Relaxed structures from a DFT study of NH2NH adsorbed on Rh(211) precovered with 9.4 NH per nm²

They can include metastable forms and reference structures, such as a clean host or a free molecule. Learned potentials proposed many of the starting structures, and made any amorphous part.

A slab (H13N12Rh72), relaxed in rev-vdW-DF2 with the first 36 atoms held:
97
Lattice="10.4379 0 0 -2.0876 10.227 0 0 0 25" pbc="T T F"
Rh 9.394 0.852 6
Rh 7.307 2.557 6
Rh 5.219 4.261 6
Rh 3.131 5.966 6
Rh 1.044 7.67 6
Rh -1.044 9.375 6
Rh 3.479 0 6.778
Rh 1.392 1.704 6.778
Rh -0.696 3.409 6.778
Rh 7.654 5.114 6.778
Rh 5.567 6.818 6.778
Rh 3.479 8.523 6.778
Rh 5.915 0.852 7.556
Rh 3.827 2.557 7.556
Rh 1.74 4.261 7.556
Rh -0.348 5.966 7.556
Rh 8.002 7.67 7.556
Rh 5.915 9.375 7.556
Rh 0 0 8.334
Rh 8.35 1.704 8.334
Rh 6.263 3.409 8.334
Rh 4.175 5.114 8.334
Rh 2.088 6.818 8.334
Rh 0 8.523 8.334
Rh 2.436 0.852 9.112
Rh 0.348 2.557 9.112
Rh 8.698 4.261 9.112
Rh 6.611 5.966 9.112
Rh 4.523 7.67 9.112
Rh 2.436 9.375 9.112
Rh 6.959 0 9.89
Rh 4.871 1.704 9.89
Rh 2.783 3.409 9.89
Rh 0.696 5.114 9.89
Rh -1.392 6.818 9.89
Rh 6.959 8.523 9.89
Rh 9.393 0.841 10.648
Rh 7.312 2.567 10.637
Rh 5.22 4.269 10.641
Rh -1.05 9.375 10.614
Rh 3.136 5.976 10.655
Rh 1.033 7.667 10.657
Rh -0.689 3.409 11.406
Rh 7.651 5.11 11.431
Rh 5.558 6.816 11.446
Rh 3.493 8.53 11.399
Rh 1.371 10.224 11.408
Rh 1.381 1.696 11.453
Rh 5.913 0.85 12.208
Rh 3.842 2.57 12.183
Rh 1.75 4.269 12.199
Rh -0.366 5.958 12.197
Rh 7.966 7.631 12.174
Rh 5.91 9.349 12.204
Rh 8.356 1.652 12.954
Rh 6.238 3.401 12.981
Rh 4.14 5.094 13.023
Rh 2.021 6.817 13.015
Rh -0.038 8.536 13.018
Rh 8.352 10.196 13.02
Rh 2.482 0.856 13.716
Rh 2.392 9.432 13.719
Rh 0.4 2.495 13.849
Rh 8.709 4.201 13.987
Rh 4.41 7.692 14.066
Rh 6.542 5.921 14.307
Rh 6.97 0.127 14.538
N -1.358 9.031 14.536
Rh 4.955 1.702 14.604
N 9.056 2.35 14.628
Rh 2.909 3.368 14.613
Rh 0.803 5.151 14.575
N 6.893 4.062 14.699
N 4.656 5.859 14.749
Rh -1.321 6.937 14.706
N 2.515 7.742 14.678
Rh 6.996 8.63 14.692
H -0.99 9.511 15.36
H 8.708 2.015 15.543
N 1.174 3.445 15.463
H 6.718 3.484 15.546
N -0.892 5.239 15.516
H 4.248 5.511 15.631
H 2.174 7.425 15.598
N 5.251 8.754 15.566
N 7.42 6.998 15.757
N 6.415 1.447 15.925
N 2.62 0.882 15.995
N 3.548 1.997 16.029
H 3.054 0.045 16.408
H 0.936 3.24 16.444
H 1.742 1.119 16.481
H 9.327 4.982 16.487
H 5.088 8.525 16.557
H 6.064 1.006 16.798
H 7.294 6.861 16.769
H 3.813 2.225 16.998
